DFT results

(101̄0)-oriented PtCo₄Ir surface in P3̄m1, film thickness 11.3 Å
functional: HSE
electronic DOS in a window of about ±0.2 eV centered on the Fermi energy: 0.360 states/eV per atom
electron spin polarization in an energy window around EF: -22.52 %
largest atomic spin magnetic moment: 2.392 μ_B